Simulation summary

| crystal | space group | theory | result |
|---|---|---|---|
| CuSBr | P-3m1 | r2SCAN+rVV10 | R at λ = 450 nm 10 %; R at λ = 550 nm 5 %; R at λ = 633 nm 65 %; R at λ = 650 nm 72 % |
| monoclinic La2PdGe | No. 11 | r²SCAN | volume per atom 27.0 Å3/atom |
| NbV8Mo3 | P3m1 | r²SCAN | Nb-4d N(E_F) per eV per Nb atom 0.32; V-3d N(E_F) per eV per V atom 0.59; Mo-4d N(E_F) per eV per Mo atom 0.40 |
| monoclinic Ba2AgCo3F12 | No. 12 | r2SCAN+U | volume per atom 14.1 Å3/atom |
| monoclinic La4RuSi | No. 15 | r²SCAN | La-5d N(E_F) per eV per La atom 0.70; La-4f N(E_F) per eV per La atom 0.068; Ru-4d N(E_F) per eV per Ru atom 0.30; Si-3p N(E_F) per eV per Si atom 0.20 |
| C8H6Mn2O6S3 | P21/m | r2SCAN+rVV10 | per-atom electron population of the occupied Mn(3d) states 6.0; Mn 3d-band center vs. VBM (occupied states) -1.35 eV; per-atom electron population of the occupied H(1s) states 0.6; H 1s-band center vs. VBM (occupied states) -5.76 eV; per-atom electron population of the occupied C(2p) states 2.5; C 2p-band center vs. VBM (occupied states) -5.56 eV |
| orthorhombic ordered Cs0.5Rb0.5PbBi | No. 44 | r2SCAN+rVV10 | electron DOS effective mass 1.4 m0; N_c at 300 K 4e+19 per cm³; spacing of the two lowest CBs 0.32 eV; hole effective mass m_p* 0.30 m0; hole density-of-states effective mass 2.8 m0; effective DOS N_v (T = 300 K) 1.2e+20 per cm³ |
| FeBr3 | R-3 | r2SCAN+U+rVV10 shifted to the HSE06 gap | theoretical E_onset − E_g 0.09 eV; direct-transition absorption onset at α = 10 × 10⁴ cm⁻¹ 2.48 eV; optical absorption coefficient for vertical transitions at a wavelength of 589 nm 0.00 per μm; ideal solar cell efficiency for a 0.5 μm thick absorber with direct absorption only 14.4 % |
| trigonal SrCu2GeS4 | No. 154 | r²SCAN | elastic stiffness C11 107 GPa; elastic stiffness C12 40.2 GPa; elastic stiffness C13 43.6 GPa; elastic stiffness C33 114 GPa; elastic stiffness C44 32.3 GPa; elastic stiffness C14 -1.5 GPa |
| Co3Ga2Ge | Cmmm | r²SCAN | formation energy from the elements -0.10 eV per atom |
| tetragonal HfPdPtCu | No. 119 | r²SCAN | Hf–Pd nearest-neighbor distance 2.78 Å; Hf–Pt nearest-neighbor distance 2.78 Å; Pd–Cu nearest-neighbor distance 2.78 Å |
| monoclinic Sr3CuTa2O9 | No. 12 | r²SCAN | m_h* along b 1.0 m0; hole mass m_h at 19 degrees from [10−1] 1.2 m0 |